Computed values

a collision-limit estimate on ωB97M(2)//PBE0-D3(BJ) gives the gas-phase reaction TeMe(iBu) → TeMe + iBu (remark: not checked against measurements; spin-orbit coupling is treated only roughly) a log10 k_∞ (s⁻¹), upper bound, 200 °C of -5.5, a log10 k_∞ (s⁻¹), upper bound, 300 °C of -1.1 and a log10 k_∞ (s⁻¹), upper bound, 400 °C of 1.9.
r²SCAN predicts that rhodium in place of aluminum at an asymmetric 52.2° Σ75 (3 -4 0)/(2 -11 10) grain boundary in RhAl with the CsCl structure (lowest arrangement found, 1.5 antisite atoms per nm²) (remark: not checked against measurements) has an avg. segregation energy per anti-site atom (ref. substitutional site in bulk RhAl, negative = attractive) of -1.76 eV.
optB88-vdW//rev-vdW-DF2 predicts that CHCCHC adsorbed on Rh(111) (remark: the same calculation in rev-vdW-DF2 missed its lab check) has a ΔE_f [CH4(g)/H2(g) reference] of 4.55 eV.
HSE06 on r2SCAN geometries gives an O atom (bonded to 3 In; 3.88 Å from the defect) at interstitial H (charge +1; as a hydroxyl; nearest metals In at 2.6 Å, In at 2.6 Å, Zn at 3.7 Å, Zn at 3.7 Å and Zn at 3.8 Å) in underdense amorphous InGaZnO4 of density 4.75 g/cm³ (remark: such values missed their lab check; a learned potential made the glass) a C_Q (e²qQ/h) of ¹⁷O of 6.13 MHz.
scalar-relativistic CCSD(T) predicts that a single gas-phase pair of neutral B and Cu atoms (lowest electronic state found, relative to the separate atoms) (remark: not checked against measurements) has an interaction energy at a separation of 1.4 Å of 0.639 eV, an interaction energy at a separation of 1.5 Å of -0.795 eV and an interaction energy at a separation of 1.6 Å of -1.663 eV.
r2SCAN + one-dimensional multiphonon theory with HSE06 coupling predicts that substitutional Au on the Si site (Au_Si) in α-quartz SiO2 (P3221) (net spin 2 μB at charge +1 and 1 μB at charge 0) (remark: the carrier changes its orbital on the way; one vibration describes it poorly; from an extrapolated curve; such values missed their lab check badly, and real capture can be far faster) has a σ_p(T = 300 K) for direct multiphonon capture of a hole at a defect of charge 0 of 9e-15 cm².
r2SCAN ΔSCF on r2SCAN+rVV10 geometries predicts that a Hf atom (in Cl2HHfO; bonded to O and 2 Cl, and to 2 O of the surface) of the adsorbed product of the step O-HfCl3* + H2O → O-HfCl2(OH)* + HCl (earlier: HfCl4 binds at O-H and loses Cl as HCl) on am-HfO2 with a surface OH concentration of 6.7 per nm² (coverage 0.84 per nm²) (remark: not checked against measurements; one small patch, and a learned potential made the glass; the product may have lower forms; less sure for a transition metal in a compound) has a shift in Hf 4f7/2 core ionisation energy relative to hafnium attached to 4 Cl in HfCl4 gas of -3.00 eV, a Hf 4f7/2 CLS in the initial-state approximation, relative to Hf bonded to 4 Cl in an isolated HfCl4 molecule of -2.16 eV and a final-state effect on the Hf 4f7/2 core-electron binding energy shift from Hf bonded to 4 Cl in gaseous HfCl4 of -0.84 eV.
optB86b-vdW predicts that a vertical stack of monolayer WS2 (top) and polar monolayer CuGaP2Se6 (bottom) (2×2 on 1×1 cells, the polar layer strained to fit, the polar layer's dipole towards WS2, which lies on its side with the Cu) (remark: not checked against measurements) has an energy per unit area required to separate the layers of 21.63 meV/Å², an interlayer spacing d (between the facing atomic planes) of 3.320 angstrom and an electrostatic potential offset of the upper vacuum from the lower vacuum of 0.237 V.
r2SCAN-D4/SMD//B3LYP-D4 with 12 explicit outer waters gives the aqueous half-reaction [RuO(H2O)5]²⁺ + H⁺ + e⁻ ⇌ [Ru(OH)(H2O)5]²⁺ (remark: the method's mean absolute error on like measurements is 0.30 V) a standard reduction potential vs. SHE of 0.71 V.
optB88-vdW//r2SCAN+rVV10 gives the reaction Ti(NMe2)4 → Ti(NMe2)3* + NMe2* (Ti(NMe2)4 = tetrakis(dimethylamido)titanium) on clean cobalt (0001) surface (0.84 nm² cell) (remark: r2SCAN+rVV10 missed its lab check on barriers; crowded by its periodic images; the saddle may be that of another motion) an activation energy E_a referenced to the adsorbed state of 0.44 eV and a transition-state level, with the zero of energy at the separated reactants of -1.50 eV.
ωB97M-V/SMD//B3LYP-D4 predicts that the first transition state in the aqueous cleavage of the Ga-N bond of Ga(OH)2(H2O)-NH2 (a cluster model of GaN) by HBr (3 further explicit waters, etchant at 1 mol/L, its parts already together, a path on which the metal first binds the new group; at this point: Ga-Br forms) has a Wiberg bond index of the Ga–N bond to the leaving group of 0.45, an IAO atomic charge at the Ga centre of 1.27 e, a charge of the departing N atom in the intrinsic atomic orbital basis of -0.77 e and a Wiberg index of the developing Ga···Br bond of 0.32.
r2SCAN+rVV10 gives the reaction N-H* + AlMe2(OiPr) → N-AlMe(OiPr)* + CH4 (first ligand exchange) on AlN(10-10), with one NH2 on each top Al and one H on each top N (0.93 nm² cell) (remark: other bonds change too) a transition-state interatomic distance of the H–C bond made in the reaction of 1.39 angstrom, a transition-state interatomic distance of the Al–N bond made in the reaction of 1.82 angstrom, a transition-state interatomic distance of the N–H bond broken in the reaction of 1.36 angstrom, a transition-state interatomic distance of the Al–C bond broken in the reaction of 2.17 angstrom and a lower bound on ν‡ (imaginary mode, absolute value) of 1120 1/cm.
PBE0-D3(BJ)/SMD//B3LYP-D4 predicts that the aqueous reaction with reactants CH3C(O)OOH and GeH(GeH3)(SiH3)2 and products CH3COOH and GeH(GeH3)(SiH3)(OSiH3) (undissociated molecules at 1 mol/L in pure water, no explicit solvent) (remark: checked against only a few measurements) has a change in Gibbs energy on reaction at 25 °C of -392.3 kJ/mol.
RPBE//rev-vdW-DF2 predicts that the SiF2N(CH3)2* → N(CH3)2* + SiF2* step on the Si-terminated PtSi(011) surface, indexed with b < a < c (remark: not checked against measurements) has a ΔE_r (each adsorbed species calculated separately) of -0.04 eV.
RPBE//rev-vdW-DF2 gives the reaction CH2NH2* → CH2* + NH2* on Si-terminated Mo3Si(110) (remark: not checked against measurements) a ΔE_r (each adsorbed species calculated separately) of -0.15 eV.
r2SCAN-D4//PBE0-D3(BJ) predicts that the gas-phase reaction CoI → Co + I (remark: spin-orbit coupling is treated only roughly) has a BDE_298 of 269.3 kJ/mol.
HSE predicts that substitutional Pt on the Ga site (Pt_Ga) in alpha-Ga2O3 (R-3c) (with the pure elements as reservoirs) (remark: a lower state may be missing; a hybrid suits this metal reservoir poorly; not checked against measurements) has a midgap formation energy of 3.81 eV, a defect charge state q (E_F at midgap) of 1 e, a ΔE_f(q = +2) with the Fermi energy at the VBM of 1.04 eV, a ΔE_f(q = +1) with the Fermi energy at the VBM of 1.49 eV, a ΔE_f(q = 0) with the Fermi energy at the VBM of 5.34 eV and a ΔE_f(q = -1) with the Fermi energy at the VBM of 9.86 eV.
r2SCAN-D4//ωB97X-D3(BJ) predicts that ScCl2⁻ formation by electron attachment to gas-phase ScCl2Br with loss of a neutral bromine atom (remark: not checked against measurements) has a thermochemical threshold at 0 K of 3.20 eV.
r2SCAN+rVV10 predicts that HfO2:(Y,Ta) in the polar Pca2₁ phase, on 6.25% and 6.25% of cation sites respectively ((001) film at -2% biaxial strain, one quasi-random Hf28Y2Ta2O64 cell, single domain, axis 1 the long one and 3 along the polarization as counted from fluorite) (remark: not checked against measurements) has a piezoelectric tensor component e33 of -0.84 C/m², a piezoelectric tensor component e31 of -0.92 C/m², a piezoelectric tensor component e32 of -1.47 C/m², a piezoelectric tensor component e15 of -0.02 C/m² and a piezoelectric tensor component e24 of 0.82 C/m².
B2GP-PLYP-D3(BJ)//ωB97X-D3(BJ) predicts that the gas-phase dissociation nPrOH → CH2CH2OH + CH3 (parent molecule: 1-propanol) (remark: not checked against measurements) has a 0 K bond dissociation energy of 3.70 eV.
r2SCAN+rVV10 gives the 180° domain wall on (21-30) in wurtzite Al0.333Ga0.667N (an IDB* with a kink every 2½ cells, whose step moves those kinks, one random arrangement of 216 sites) a cell length a (monodomain) of 3.151 angstrom and a monodomain lattice parameter c of 5.115 angstrom.
r2SCAN+rVV10 gives tetragonal (P4mm) PbTiO3(001) sandwiched between short-circuited Pt(001) electrodes (21 cation planes thick, ending in TiO2, fcc Pt strained to fit the film, abrupt single-domain model) (remark: not checked against measurements) a through-thickness electric field in the film (positive along P, negative against it) of -1.1 MV/cm.
RPBE on rescaled r2SCAN geometries predicts that (0001) cleavage through a layer of substitutional Mg on Ru sites in Ru (P63/mmc) (3.95 Mg per nm² or 1 per 4 primitive cells of the plane, neutral cell, cut between atomic planes 2.13 Å apart) (remark: not checked against measurements) has a relaxed cleavage energy (sum over both faces) of 4.01 J m-2.
scalar-relativistic PBE0 predicts that an isolated pair of neutral Li and Tl atoms (lowest electronic state found, relative to the separate atoms) (remark: not checked against measurements) has an interaction energy at a separation of 0.4 Å of 780.5 eV, an interaction energy at a separation of 0.45 Å of 564.0 eV, an interaction energy at a separation of 0.5 Å of 417.4 eV and an interaction energy at a separation of 0.6 Å of 243.3 eV.